P-type conduction in trigonal AlSiO₃ [P-31m] was studied in HSE06 with spin–orbit coupling, where its Seebeck coefficient at 900 K (doping 1e+18 per cm³) equals 687 μV/K, its Seebeck coefficient at 900 K (doping 1e+19 per cm³) equals 489 μV/K, its Seebeck coefficient at 900 K (doping 1e+20 per cm³) equals 298 μV/K and its Seebeck coefficient at 900 K (doping 1e+21 per cm³) equals 145 μV/K. P-type conduction in rhombohedral Sr₇Sn(BO₃)₆ [R-3] was studied in HSE06 with spin–orbit coupling (remark: The holes are so heavy that they may hop rather than move in bands, which the calculation assumes), where its Seebeck coefficient at 900 K (doping 1e+18 per cm³) equals 867 μV/K, its Seebeck coefficient at 900 K (doping 1e+19 per cm³) equals 669 μV/K, its Seebeck coefficient at 900 K (doping 1e+20 per cm³) equals 471 μV/K and its Seebeck coefficient at 900 K (doping 1e+21 per cm³) equals 272 μV/K. Within HSE06, conduction electrons in rhombohedral CsHoS₂ [R-3m] is found to have a Seebeck coefficient at 900 K (doping 1e+18 per cm³) of -651 μV/K, a Seebeck coefficient at 900 K (doping 1e+19 per cm³) of -454 μV/K, a Seebeck coefficient at 900 K (doping 1e+20 per cm³) of -260 μV/K and a Seebeck coefficient at 900 K (doping 1e+21 per cm³) of -98 μV/K. Within r²SCAN with spin–orbit coupling, conduction electrons in monoclinic NaBaSbS₃ [P2₁/c] is found to have a Seebeck coefficient at 900 K (doping 1e+18 per cm³) of -675 μV/K, a Seebeck coefficient at 900 K (doping 1e+19 per cm³) of -477 μV/K, a Seebeck coefficient at 900 K (doping 1e+20 per cm³) of -280 μV/K and a Seebeck coefficient at 900 K (doping 1e+21 per cm³) of -97 μV/K. P-type conduction in tetragonal ZnIn₂Se₄ [I-4] was studied in HSE06 with spin–orbit coupling, where its Seebeck coefficient at 900 K (doping 1e+18 per cm³) equals 685 μV/K, its Seebeck coefficient at 900 K (doping 1e+19 per cm³) equals 488 μV/K, its Seebeck coefficient at 900 K (doping 1e+20 per cm³) equals 296 μV/K and its Seebeck coefficient at 900 K (doping 1e+21 per cm³) equals 134 μV/K. Within r²SCAN with spin–orbit coupling, conduction electrons in tetragonal Cu₂AlBSe₄ [I-4] is found to have a Seebeck coefficient at 900 K (doping 1e+18 per cm³) of -634 μV/K, a Seebeck coefficient at 900 K (doping 1e+19 per cm³) of -441 μV/K, a Seebeck coefficient at 900 K (doping 1e+20 per cm³) of -274 μV/K and a Seebeck coefficient at 900 K (doping 1e+21 per cm³) of -140 μV/K. P-type conduction in orthorhombic NaOH·H₂O [Pbca] was studied in HSE06 with spin–orbit coupling (remark: The holes are so heavy that they may hop rather than move in bands, which the calculation assumes), where its Seebeck coefficient at 900 K (doping 1e+18 per cm³) equals 929 μV/K, its Seebeck coefficient at 900 K (doping 1e+19 per cm³) equals 730 μV/K, its Seebeck coefficient at 900 K (doping 1e+20 per cm³) equals 532 μV/K and its Seebeck coefficient at 900 K (doping 1e+21 per cm³) equals 333 μV/K. P-type conduction in monoclinic Bi₂MgO₄ [C2/m] was studied in r²SCAN with spin–orbit coupling, where its Seebeck coefficient at 900 K (doping 1e+18 per cm³) equals 807 μV/K, its Seebeck coefficient at 900 K (doping 1e+19 per cm³) equals 609 μV/K, its Seebeck coefficient at 900 K (doping 1e+20 per cm³) equals 412 μV/K and its Seebeck coefficient at 900 K (doping 1e+21 per cm³) equals 225 μV/K. Within HSE06 with spin–orbit coupling, conduction electrons in tetragonal Pd₃PtS₄ [P4₂/m] is found to have a Seebeck coefficient at 900 K (doping 1e+18 per cm³) of -262 μV/K, a Seebeck coefficient at 900 K (doping 1e+19 per cm³) of -390 μV/K, a Seebeck coefficient at 900 K (doping 1e+20 per cm³) of -222 μV/K and a Seebeck coefficient at 900 K (doping 1e+21 per cm³) of -105 μV/K. Conduction electrons in tetragonal Mg₃Hg₂Se₅ [I-4m2] was studied in r²SCAN with spin–orbit coupling, where its Seebeck coefficient at 900 K (doping 1e+18 per cm³) equals -407 μV/K, its Seebeck coefficient at 900 K (doping 1e+19 per cm³) equals -224 μV/K and its Seebeck coefficient at 900 K (doping 1e+20 per cm³) equals -82 μV/K. Conduction electrons in rhombohedral MgGa₂TiO₆ [R3] was studied in r²SCAN with spin–orbit coupling, where its Seebeck coefficient at 900 K (doping 1e+18 per cm³) equals -878 μV/K, its Seebeck coefficient at 900 K (doping 1e+19 per cm³) equals -679 μV/K, its Seebeck coefficient at 900 K (doping 1e+20 per cm³) equals -481 μV/K and its Seebeck coefficient at 900 K (doping 1e+21 per cm³) equals -282 μV/K. P-type conduction in monoclinic Hf₃SnO₈ [P2] was studied in HSE06 with spin–orbit coupling, where its Seebeck coefficient at 900 K (doping 1e+18 per cm³) equals 885 μV/K, its Seebeck coefficient at 900 K (doping 1e+19 per cm³) equals 687 μV/K, its Seebeck coefficient at 900 K (doping 1e+20 per cm³) equals 488 μV/K and its Seebeck coefficient at 900 K (doping 1e+21 per cm³) equals 292 μV/K. Conduction electrons in monoclinic Na₂S₄O₆·2H₂O [C2] was studied in HSE06 with spin–orbit coupling, where its Seebeck coefficient at 900 K (doping 1e+18 per cm³) equals -732 μV/K, its Seebeck coefficient at 900 K (doping 1e+19 per cm³) equals -533 μV/K, its Seebeck coefficient at 900 K (doping 1e+20 per cm³) equals -333 μV/K and its Seebeck coefficient at 900 K (doping 1e+21 per cm³) equals -122 μV/K. Conduction electrons in cubic Ag₂CrO₄ [Fd-3m] was studied in HSE06 with spin–orbit coupling, where its Seebeck coefficient at 900 K (doping 1e+18 per cm³) equals -849 μV/K, its Seebeck coefficient at 900 K (doping 1e+19 per cm³) equals -650 μV/K, its Seebeck coefficient at 900 K (doping 1e+20 per cm³) equals -452 μV/K and its Seebeck coefficient at 900 K (doping 1e+21 per cm³) equals -254 μV/K. P-type conduction in orthorhombic BaGeOF₄ [Pbcm] was studied in r²SCAN with spin–orbit coupling, where its Seebeck coefficient at 900 K (doping 1e+18 per cm³) equals 767 μV/K, its Seebeck coefficient at 900 K (doping 1e+19 per cm³) equals 568 μV/K, its Seebeck coefficient at 900 K (doping 1e+20 per cm³) equals 369 μV/K and its Seebeck coefficient at 900 K (doping 1e+21 per cm³) equals 164 μV/K. Within HSE06 with spin–orbit coupling, holes in chalcopyrite CuAlSe2 [I-42d] is found to have a Seebeck coefficient at 900 K (doping 1e+18 per cm³) of 728 μV/K, a Seebeck coefficient at 900 K (doping 1e+19 per cm³) of 530 μV/K, a Seebeck coefficient at 900 K (doping 1e+20 per cm³) of 338 μV/K and a Seebeck coefficient at 900 K (doping 1e+21 per cm³) of 171 μV/K. Within HSE06 with spin–orbit coupling, p-type conduction in wurtz-kesterite Ag₂CdSnS₄ is found to have a Seebeck coefficient at 900 K (doping 1e+18 per cm³) of 734 μV/K, a Seebeck coefficient at 900 K (doping 1e+19 per cm³) of 536 μV/K, a Seebeck coefficient at 900 K (doping 1e+20 per cm³) of 340 μV/K and a Seebeck coefficient at 900 K (doping 1e+21 per cm³) of 154 μV/K. Within HSE06 with spin–orbit coupling, conduction electrons in monoclinic BaLaGaS₄ [P2₁/m] is found to have a Seebeck coefficient at 900 K (doping 1e+18 per cm³) of -573 μV/K, a Seebeck coefficient at 900 K (doping 1e+19 per cm³) of -376 μV/K and a Seebeck coefficient at 900 K (doping 1e+20 per cm³) of -188 μV/K. Within r²SCAN with spin–orbit coupling, conduction electrons in cubic Cd₃ZnS₄ [P-43m] is found to have a Seebeck coefficient at 900 K (doping 1e+18 per cm³) of -413 μV/K, a Seebeck coefficient at 900 K (doping 1e+19 per cm³) of -223 μV/K and a Seebeck coefficient at 900 K (doping 1e+20 per cm³) of -81 μV/K. Within r²SCAN with spin–orbit coupling, conduction electrons in monoclinic LiGaAs₂O₇ [C2] is found to have a Seebeck coefficient at 900 K (doping 1e+18 per cm³) of -517 μV/K, a Seebeck coefficient at 900 K (doping 1e+19 per cm³) of -321 μV/K and a Seebeck coefficient at 900 K (doping 1e+20 per cm³) of -143 μV/K. Within HSE06 with spin–orbit coupling, holes in CaSb2F12 [P-1] (remark: The holes are so heavy that they may hop rather than move in bands, which the calculation assumes) is found to have a Seebeck coefficient at 900 K (doping 1e+18 per cm³) of 954 μV/K, a Seebeck coefficient at 900 K (doping 1e+19 per cm³) of 756 μV/K, a Seebeck coefficient at 900 K (doping 1e+20 per cm³) of 558 μV/K and a Seebeck coefficient at 900 K (doping 1e+21 per cm³) of 359 μV/K. Conduction electrons in cubic ScGaF₆ [Fm-3m] was studied in HSE06 with spin–orbit coupling (remark: The electrons are so heavy that they may hop rather than move in bands, which the calculation assumes), where its Seebeck coefficient at 900 K (doping 1e+18 per cm³) equals -1013 μV/K, its Seebeck coefficient at 900 K (doping 1e+19 per cm³) equals -816 μV/K, its Seebeck coefficient at 900 K (doping 1e+20 per cm³) equals -618 μV/K and its Seebeck coefficient at 900 K (doping 1e+21 per cm³) equals -420 μV/K. Electrons in CsNa2BO3 [Pmmn] was studied in HSE06 with spin–orbit coupling, where its Seebeck coefficient at 900 K (doping 1e+18 per cm³) equals -529 μV/K, its Seebeck coefficient at 900 K (doping 1e+19 per cm³) equals -332 μV/K and its Seebeck coefficient at 900 K (doping 1e+20 per cm³) equals -151 μV/K. Conduction electrons in orthorhombic CaYCuTe₂Se [Cmcm] was studied in HSE06 with spin–orbit coupling, where its Seebeck coefficient at 900 K (doping 1e+18 per cm³) equals -556 μV/K, its Seebeck coefficient at 900 K (doping 1e+19 per cm³) equals -369 μV/K, its Seebeck coefficient at 900 K (doping 1e+20 per cm³) equals -184 μV/K and its Seebeck coefficient at 900 K (doping 1e+21 per cm³) equals -61 μV/K. Holes in GaAl3As4 [P-43m] was studied in HSE06 with spin–orbit coupling, where its Seebeck coefficient at 900 K (doping 1e+18 per cm³) equals 664 μV/K, its Seebeck coefficient at 900 K (doping 1e+19 per cm³) equals 466 μV/K, its Seebeck coefficient at 900 K (doping 1e+20 per cm³) equals 276 μV/K and its Seebeck coefficient at 900 K (doping 1e+21 per cm³) equals 124 μV/K. Within r²SCAN with spin–orbit coupling, p-type conduction in open-framework Si (Si24) (remark: The undoped crystal's own electrons and holes change the coefficient by 10 μV/K or more up to 10¹⁹ per cm³ at 900 K, and the second set's often at heavier doping and lower temperature too. Those values hang on the gap, and on giving electrons and holes the same relaxation time. r2SCAN usually makes a gap too narrow. HSE06 gives these bands a gap of 1.03 eV) is found to have a Seebeck coefficient at 900 K (doping 1e+18 per cm³) of 160 μV/K, a Seebeck coefficient at 900 K (doping 1e+19 per cm³) of 330 μV/K and a Seebeck coefficient at 900 K (doping 1e+20 per cm³) of 160 μV/K. Within HSE06 with spin–orbit coupling, conduction electrons in swedenborgite NaBe₄SbO₇ is found to have a Seebeck coefficient at 900 K (doping 1e+18 per cm³) of -639 μV/K, a Seebeck coefficient at 900 K (doping 1e+19 per cm³) of -442 μV/K, a Seebeck coefficient at 900 K (doping 1e+20 per cm³) of -252 μV/K and a Seebeck coefficient at 900 K (doping 1e+21 per cm³) of -88 μV/K. Electrons in CaGa2SnO6 [R-3] was studied in r²SCAN with spin–orbit coupling, where its Seebeck coefficient at 900 K (doping 1e+18 per cm³) equals -509 μV/K, its Seebeck coefficient at 900 K (doping 1e+19 per cm³) equals -313 μV/K and its Seebeck coefficient at 900 K (doping 1e+20 per cm³) equals -136 μV/K. Within r²SCAN with spin–orbit coupling, electrons in Ag2CdSiTe3Se [Cm] (remark: The undoped crystal's own electrons and holes change the coefficient by 10 μV/K or more up to 10¹⁸ per cm³ at 900 K, and the second set's often at heavier doping and lower temperature too. Those values hang on the gap, and on giving electrons and holes the same relaxation time. r2SCAN usually makes a gap too narrow. HSE06 gives these bands a gap of 1.01 eV) is found to have a Seebeck coefficient at 900 K (doping 1e+18 per cm³) of -321 μV/K, a Seebeck coefficient at 900 K (doping 1e+19 per cm³) of -238 μV/K and a Seebeck coefficient at 900 K (doping 1e+20 per cm³) of -134 μV/K. Electrons in Hf7ZrO16 [P-1] was studied in HSE06, where its Seebeck coefficient at 900 K (doping 1e+18 per cm³) equals -706 μV/K, its Seebeck coefficient at 900 K (doping 1e+19 per cm³) equals -508 μV/K, its Seebeck coefficient at 900 K (doping 1e+20 per cm³) equals -311 μV/K and its Seebeck coefficient at 900 K (doping 1e+21 per cm³) equals -122 μV/K. Electrons in Rb3PtH5 [P4/mbm] was studied in r²SCAN with spin–orbit coupling, where its Seebeck coefficient at 900 K (doping 1e+18 per cm³) equals -737 μV/K, its Seebeck coefficient at 900 K (doping 1e+19 per cm³) equals -538 μV/K, its Seebeck coefficient at 900 K (doping 1e+20 per cm³) equals -340 μV/K and its Seebeck coefficient at 900 K (doping 1e+21 per cm³) equals -143 μV/K. P-type conduction in monoclinic Pb₂(SeO₄)F₂ [C2/c] was studied in HSE06 with spin–orbit coupling, where its Seebeck coefficient at 900 K (doping 1e+18 per cm³) equals 688 μV/K, its Seebeck coefficient at 900 K (doping 1e+19 per cm³) equals 490 μV/K, its Seebeck coefficient at 900 K (doping 1e+20 per cm³) equals 291 μV/K and its Seebeck coefficient at 900 K (doping 1e+21 per cm³) equals 101 μV/K.